Computed values

an O vacancy with added H near the interface of Al2O3 on Al0.25Ga0.75N(0001), 0.8 Å into the amorphous Al2O3 from interface 1, the Ga face, (0001), of Al0.25Ga0.75N against Al2O3; DFT-HSE06 (remark: one site in one model; a nearby site is lower; a lower state of another sort isn't counted; a lower structure may be missing; not checked against measurements); reaction energy ΔE of passivation by atom exchange with H2 molecules, for a Fermi level in the middle of the Al0.25Ga0.75N band gap (ΔE < 0 if exothermic) -0.64 eV
N-vacancy–2H complex near the interface of a Si3N4 overlayer on the polar Al0.25Ga0.75N faces, in the Al0.25Ga0.75N layer, 1.4 Å from its metal-polar (0001) boundary with Si3N4 (interface 1); HISS (remark: one site in one model; the passivant doesn't stay bonded at the defect; its depth differs with its charge; not checked against measurements); reaction energy ΔE of passivation by atom exchange with H2 molecules, for a Fermi level in the middle of the Al0.25Ga0.75N band gap (ΔE < 0 if exothermic) -0.30 eV
N_Si associated with H near the interface between SiO2 and Si(001), model 3, at a depth of 7.3 Å in the Si from interface 1; DFT-HSE06 (remark: one site in one model; the passivant doesn't stay bonded at the defect; not checked against measurements); passivation energy relative to H2 molecules (negative if exothermic) with the Fermi level at Si midgap -0.67 eV
V_O + 2H defect close to the Al2O3/GaN(0001) interface, GaN(0001)/a-Al2O3, Ga face, interface 1, distance 2.7 Å into a-Al2O3; DFT-HSE06 (remark: one site in one model; includes a wider rearrangement of the stack; a lower structure may be missing; not checked against measurements); reaction energy ΔE of passivation by atom exchange with H2 molecules, for a Fermi level in the middle of the GaN band gap (ΔE < 0 if exothermic) 1.28 eV
an O vacancy with added H near the interface of amorphous HfO2 on amorphous Al2O3, 1.9 Å into the amorphous HfO2 from interface 1; HISS (remark: one site in one model; the defect moves or rebonds away from this site; a lower structure may be missing; the passivant doesn't stay bonded at the defect; a nearby site is lower; a lower state of another sort isn't counted; includes a wider rearrangement of the stack; not checked against measurements); E_reaction (passivation, H2 reservoir) at EF = E_midgap of amorphous HfO2, negative for exothermic 0.96 eV
missing gallium atom with 3 added H near the interface of amorphous Al2O3 on amorphous InGaZnO4, within non-crystalline InGaZnO4, 2.2 Å from interface no. 1; HISS (remark: one site in one model; includes a wider rearrangement of the stack; not checked against measurements); E_reaction (passivation, H2 reservoir) at EF = E_midgap of amorphous InGaZnO4, negative for exothermic -6.60 eV
an O vacancy with added H near the interface of amorphous Al2O3 on SnO(001), 1.1 Å into the amorphous Al2O3 from interface 1; HSE06+D3(BJ) (remark: one site in one model; a nearby site is lower; a lower state of another sort isn't counted; not checked against measurements); reaction energy ΔE of passivation by atom exchange with H2 molecules, for a Fermi level in the middle of the SnO band gap (ΔE < 0 if exothermic) -0.93 eV
Se vacancy with added 2 H near the interface of amorphous Al2O3 on monolayer WSe2, 1.6 Å from interface 1 in monolayer WSe2; r²SCAN+rVV10 (remark: one site in one model; includes a wider rearrangement of the stack; not checked against measurements); passivation energy with atoms taken from or released to H2 molecules, EF at mid-gap of 1L WSe2 (negative exothermic) -0.74 eV
C on N's site with added H near the interface of Si3N4 on the polar faces of GaN, 1.4 Å into the GaN from interface 1, the Ga face, (0001), of GaN against Si3N4; DFT-HSE06 (remark: one site in one model; its depth differs with its charge; not checked against measurements); reaction energy ΔE of passivation by atom exchange with H2 molecules, for a Fermi level in the middle of the GaN band gap (ΔE < 0 if exothermic) -1.53 eV